Q: What does PBEsol give for CaP4 (space group P21/c) (remark: doubtful: the gap is so narrow that the bands may be inverted)?
A: The hole effective mass (harmonic mean over directions) is 0.535 mₑ.

Task: estimate the r2SCAN result for CsLi3Ta4O12 (space group Im-3).
Answer: hole effective mass (harmonic mean over directions) 0.942 mₑ

Q: What does LAK give for Pb3Hf2S7 (space group I4/mmm)?
A: The hole effective mass (harmonic mean over directions) is 0.933 mₑ.

Task: estimate the MVS result for Y4O4IBr3 (space group I4mm) (remark: doubtful).
Answer: hole effective mass (harmonic mean over directions) 0.847 mₑ

Q: What does TASK give for BeMg3S2Se2 (space group R3m) ((10-10)-plane biaxial strain: -1.5%)?
A: The hole effective mass (harmonic mean over directions) is 0.730 mₑ.

Task: estimate the MGGAC result for GeH3Cl (space group Cmc21) (at p = 3 GPa) (remark: doubtful).
Answer: hole effective mass (harmonic mean over directions) 1.126 mₑ

Task: estimate the vdW-DF-cx result for CuSnGeO5 (space group C2/c) (remark: doubtful: the gap is so narrow that the bands may be inverted).
Answer: hole effective mass (harmonic mean over directions) 2.540 mₑ

Q: What does r2SCAN+D3(BJ)-ATM give for C3H6N8 (space group P-1) (at p = 4 GPa)?
A: The hole effective mass (harmonic mean over directions) is 2.893 mₑ.

Task: estimate the r2SCAN+rVV10 result for C13H12Cl2N2OZn (space group P-1) (at p = 2 GPa) (remark: doubtful).
Answer: hole effective mass (harmonic mean over directions) 5.829 mₑ

Q: What does HISS give for C2H2Cl4 (space group P21/c) (remark: doubtful)?
A: The hole effective mass (harmonic mean over directions) is 3.991 mₑ.

Q: What does rVV10 give for C5H4N2O3S2 (space group P-1) ((001)-plane biaxial strain: -3.6%) (remark: doubtful)?
A: The hole effective mass (harmonic mean over directions) is 1.752 mₑ.

Q: What does optB88-vdW give for CsRb3P2Br10 (space group Pmm2) (at p = 1.5 GPa)?
A: The hole effective mass (harmonic mean over directions) is 1.565 mₑ.

Q: What does r2SCAN+D3(BJ) give for InGa2Se3 (space group C2/m)?
A: The hole effective mass (harmonic mean over directions) is 0.901 mₑ.

Task: estimate the r2SCAN result for LaLiCdAs2 (space group P3m1) ((0001)-plane biaxial strain: -1.5%).
Answer: hole effective mass (harmonic mean over directions) 0.264 mₑ, strain energy Es 4.177 meV/atom and average of the two in-plane principal stresses (tension taken as positive) -1.891 GPa

Q: What does PBEsol give for MgAl2O4 (space group R3m) (under uniaxial strain of -3.6% in the [11-20] direction) (remark: doubtful)?
A: The hole effective mass (harmonic mean over directions) is 1.733 mₑ.

Task: estimate the optB88-vdW result for Ba2ZnS3 (space group Pnma) ((001)-plane biaxial strain: +1.6%).
Answer: hole effective mass (harmonic mean over directions) 0.712 mₑ

Q: What does PBEsol+D3(BJ) give for SrCaMgPAs (space group Cmc21) ((100)-plane biaxial strain: +2.4%)?
A: The hole effective mass (harmonic mean over directions) is 0.393 mₑ.

Task: estimate the r2SCAN result for CaIn2SiO6 (space group Cc) ((001)-plane biaxial strain: -1.2%) (remark: doubtful).
Answer: hole effective mass (harmonic mean over directions) 2.399 mₑ

Task: estimate the r2SCAN result for KB2BiO6 (space group R-3) (remark: doubtful).
Answer: hole effective mass (harmonic mean over directions) 4.191 mₑ

Task: estimate the PBEsol result for CdBe4S3Te2 (space group Imm2) (sheared by +3.38% between the [001] and [100] axes).
Answer: hole effective mass (harmonic mean over directions) 0.432 mₑ, strain energy Es 3.216 meV/atom and shear stress 1.598 GPa

Q: What does vdW-DF give for NbF5 (space group P4/n) (at p = 3 GPa) (remark: doubtful)?
A: The hole effective mass (harmonic mean over directions) is 7.001 mₑ.

Q: What does GFN1-xTB (tight binding) give for Si3C4 (space group C2/m)?
A: The hole effective mass (harmonic mean over directions) is 0.594 mₑ.

Q: What does rev-vdW-DF2 give for HfZr2S5Te (space group P1) ((001)-plane biaxial strain: +2%)?
A: The hole effective mass (harmonic mean over directions) is 0.722 mₑ, the strain energy Es is 7.724 meV/atom and the average of the two in-plane principal stresses (tension taken as positive) is 2.572 GPa.

Q: What does PBEsol give for Sc3Ga2Al3N8 (space group Cmm2) (remark: doubtful)?
A: The hole effective mass (harmonic mean over directions) is 1.949 mₑ.